We ran PET-MAD-S 1.6 (machine-learned potential) on Cu2NF (space group P-4m2) (-0.8% biaxial strain parallel to (001)) and found that its volume is 11.4 Å³/atom.
We ran RPBE on ordered Mg0.4Cd0.4Hg0.2Se (space group P3m1) (remark: doubtful: it includes the strain energy of another functional's geometry) and found that its formation energy from the elements is -0.82 eV/atom.